When an m-HfO2 (001) slab in vacuum (P21/c, 6 cation layers) (2×1 cell, bare, doped with 1 Ce for Hf per 53 Å² cell, dopants in the second cation layer) is calculated with LDA on r²SCAN+rVV10 geometries (remark: not checked against measurements), the incorporation energy per Ce dopant from fluorite-structure CeO2, with monoclinic HfO2 as by-product is 0.722 eV per Ce and the doping-induced change in the vacuum level difference (dopant-side surface minus opposite surface) is -0.01 eV.
We ran r²SCAN ΔSCF on an O atom (neighbours Ga at 1.80 Å (which has 4 O), Zn at 1.89 Å (4 O), Zn at 1.98 Å (4 O)) in amorphous GaZnO_x (Ga/Zn = 1/5) (defect-free, quenched sample 3) (remark: not checked against measurements; a learned potential made the glass) and found that its oxygen 1s core-level binding energy minus its mean value in the film without defects is -0.35 eV.